Computed values

1. Pt2Ca(10-10) slab in P6_3/mmc, 13.9 Å thick film: r2SCAN density of states N(E) averaged over approximately E_F ± 0.2 eV 0.583 states/eV per atom
2. SnAuCu(110) slab in F-43m, 8.6 Å thick film: PBEsol (remark: doubtful) density of states N(E) averaged over approximately E_F ± 0.2 eV 0.355 states/eV per atom
3. InTi3N(010) slab in C2/m, 8.3 Å thick film: HSE06 density of states N(E) averaged over approximately E_F ± 0.2 eV 0.572 states/eV per atom
4. InSrBa in F-43m: LDA density of states N(E) averaged over approximately E_F ± 0.2 eV 1.319 states/eV per atom, mean Fermi velocity ⟨v_F⟩ 2.150 10⁵ m/s
5. W2P3(001) slab in C2/m, 7.6 Å thick film: PBEsol density of states N(E) averaged over approximately E_F ± 0.2 eV 0.620 states/eV per atom
6. Ti4HfC5(110) slab in I4/mmm, 8.7 Å thick film: r²SCAN+rVV10 density of states N(E) averaged over approximately E_F ± 0.2 eV 0.150 states/eV per atom
7. ZnAg3Y4(110) slab in P4/mmm, 5.0 Å thick film: r²SCAN+D3(BJ) (remark: doubtful) density of states N(E) averaged over approximately E_F ± 0.2 eV 1.011 states/eV per atom
8. Ir8Hf(100) slab in I4/mmm, 8.2 Å thick film: r²SCAN+SOC density of states N(E) averaged over approximately E_F ± 0.2 eV 1.193 states/eV per atom